Calculations on LaRh2SnP (space group P4/nmm) with r²SCAN yield a bare intraband plasma frequency ħω_p of 3.72 eV, a smallest principal value of unscreened ħω_p of 3.27 eV, a lowest plasmon energy of 15.34 eV, a fraction of incident sunlight absorbed by an opaque specimen of 48 %, a light transmittance τv of a 10 nm layer of 32 % and a width of the hyperbolic region of 0.00 eV.

With r²SCAN, we obtain for Y6Pd5Au (space group Immm) a nearest-neighbour Y–Pd distance of 3.02 Å and a nearest-neighbour Y–Au distance of 3.06 Å.

Calculations on Pt3Cu2 (space group R-3m) with r²SCAN (remark: metallic, and in good metals electrons carry most of the heat) yield a K/G of 2.95, a longitudinal sound velocity of 4.43 km/s, a transverse acoustic velocity of 2.14 km/s, a mean sound velocity vm of 2.40 km/s, a TD of 297 K and a minimum phonon thermal conductivity of 0.84 W/(m K).

Calculations on Rb3Nd(BO3)2 (space group P-3m1) with r²SCAN yield a nearest-neighbour B–O distance of 1.39 Å, a nearest-neighbour Nd–O distance of 2.38 Å and a nearest-neighbour Rb–O distance of 2.88 Å.

With HSE06, we obtain for C16H13N3S (space group P-1) a computed bandgap of 3.1 eV.

Calculations on TlHoTe2 (space group R-3m) with r²SCAN+rVV10 yield a hole effective mass mh* in the (001) plane of 0.27 m0 and a hole effective mass along [001] of 0.15 m0.

Calculations on NbNiP (space group Pnma) with r²SCAN yield a Nb 4d projected DOS at the Fermi level (states/eV per Nb atom) of 0.27, a Ni 3d projected DOS at the Fermi level (states/eV per Ni atom) of 0.16 and a P 3p projected DOS at the Fermi level (states/eV per P atom) of 0.047.

Calculations on CaNi5Cu7 (space group Imm2) with r²SCAN yield a net magnetization of 0.0 μB/atom.

Calculations on LiTlMn2Cl6 (space group C2/c) with r²SCAN+U+rVV10 yield a magnetic transition temperature (MFA) of 64 K and an asymptotic Curie temperature of -65 K.

Calculations on Y2NiPt (space group Pmc2_1) with r²SCAN yield a modulus of rigidity (G) of 26.8 GPa, a Young's modulus (Y) of 73.6 GPa, a Poisson ratio of 0.37, a crystal density of 8.46 g/cm^3, an inverse volume compressibility of 94.2 GPa and a Ranganathan–Ostoja-Starzewski anisotropy index of 1.2.

Calculations on Cs3Rb2VF9 (space group P-1) with r²SCAN+U yield a spontaneous magnetization of 0.036 T.

Calculations on Pt4B3 (space group C2/c) with r²SCAN yield a volume of 13 Å3/atom.

With r²SCAN, we obtain for La6PdGa2 (space group P-62m) an elastic stiffness constant C11 of 65.6 GPa, an elastic stiffness constant C12 of 47.6 GPa, an elastic stiffness constant C13 of 34.4 GPa, an elastic stiffness constant C33 of 74.7 GPa and an elastic stiffness constant C44 of 25.8 GPa.

With r²SCAN, we obtain for Sr2ScGaS5 (space group Cmc2_1) an avg. Bader charge (Sr) of 1.55 e, an avg. Bader charge (Sc) of 1.88 e, an avg. Bader charge (Ga) of 1.29 e and an avg. Bader charge (S) of -1.25 e.

Calculations on CoPd6Cu5 (space group Immm) with r²SCAN yield a Co atomic magnetic moment μ(Co) of 2.35 Bohr magnetons.

Calculations on V3O4F2 (space group P21) with HSE06 yield a computed smallest direct gap of 1.44 eV.